Simulation summary

compound; system; method; remark; result
aqueous cleavage of the Si-Ge bond of SiH-Ge at a corner of a ten-atom cage cut from silicon and capped with H, as on a (111) face, with Si elsewhere (a cluster model of SiGe) by HF; 3 further explicit waters, etchant at 1 mol/L, an alternative to the lowest path found, direct path with no adduct; ωB97M-V/SMD//B3LYP-D4; "this method missed its lab check; ωB97M-V's barriers for Ge and SiGe are far above those from measured etch rates"; activation free energy at 25 °C (largest rise from the reactants or any earlier minimum) 114.4 kJ/mol
aqueous cleavage of the Si-O bond of Si(OSi(OH)3)F2-OSi(OH)3 (a cluster model of SiO2) by acid hydrolysis with H3O⁺; 3 further explicit waters, etchant at 1 mol/L, associative path; r²SCAN-D4/SMD//B3LYP-D4; "this method missed its lab check; probably too high, as the hydronium must stay beside the bond"; "activation free energy at 25 °C (largest rise from the reactants or any earlier minimum) 71.3 kJ/mol; log10 of the Eyring rate constant per bond (s⁻¹) at 25 °C and 1 M etchant 0.3"